Formula  Method  Sn-Br distance (new bond in the first product) [Å]  Sn-Br Mayer bond order (new bond in the first product)  Hirshfeld charge on the Sn in the first product [e]  B-Cl distance (new bond in the second product) [Å]  B-Cl Mayer bond order (new bond in the second product)  Hirshfeld charge on the B in the second product [e]
gas-phase ligand-exchange reaction SnCl4 + BBr3 → SnBrCl3 + BBr2Cl  ωB97X-D3(BJ)  2.41  1.06  0.53  1.73  1.36  0.11